First-principles data

formula	space group	theory	distance to the next valence band [eV]
AgSeH	Ama2	r²SCAN	0.79
cerussite (PbCO3)	Pnma	r²SCAN	0.01
Na2BaCeCl8	P2/m	r2SCAN+rVV10	0.33
LaH2At	Pmmn	r²SCAN	0.04